Simulation summary

single Ti adatom on one-layer WSe₂ / r2SCAN+rVV10 / distance to the nearest Se atom (at its lowest site) 2.55 Å / height above the clean surface's outermost atom (at its lowest site) 1.69 Å / Bader charge (at its lowest site) 0.81 e / magnitude of its Hirshfeld spin moment (at its lowest site) 2.61 μB
Os on 1L 1T-PtSe₂ (one adsorbed atom) / r2SCAN+rVV10 (remark: the adatom is metastable, as it's lower once it enters or rearranges the surface; functionals disagree on its spin) / distance to the nearest Se atom (at its lowest site) 2.30 Å / height above the clean surface's outermost atom (at its lowest site) 0.98 Å / Bader charge (at its lowest site) 0.26 e / magnitude of its Hirshfeld spin moment (at its lowest site) 1.22 μB